Computed values

monoclinic hafnia, W–H complex (W_Hf–H_i), charge 0, spin 1/2, about C1 symmetry, nucleus: Hf with 7 O at 2.04 to 2.26 Å, 3.34 Å from the atom with the most spin / hybrid DFT (HSE06) (remark: hardly checked against measurements for such a metal; the isotropic part lacks core polarization) / ¹⁷⁷Hf principal hyperfine coupling constant (smallest in magnitude) 8.70 MHz / ¹⁷⁷Hf A-tensor eigenvalue of intermediate magnitude 9.31 MHz / ¹⁷⁷Hf HFC principal value A_ii (greatest in magnitude) 9.82 MHz
ordered Hf0.5Zr0.5O2 (space group #7), F–Y complex (F_O–Y_Hf), polar orthorhombic phase, Hf and Zr in alternate (001) planes, charge +1, spin 1/2, on the O site with 2 Hf and 1 Zr at a mean 2.11 Å, about C1 symmetry, nucleus: Hf with 7 O at 2.00 to 2.25 Å, 3.13 Å from the atom with the most spin / hybrid DFT (HSE06) (remark: a lower, rearranged state exists; the isotropic part lacks core polarization) / ¹⁷⁷Hf principal hyperfine coupling constant (smallest in magnitude) -5.55 MHz / ¹⁷⁷Hf A-tensor eigenvalue of intermediate magnitude -5.91 MHz / ¹⁷⁷Hf HFC principal value A_ii (greatest in magnitude) -6.24 MHz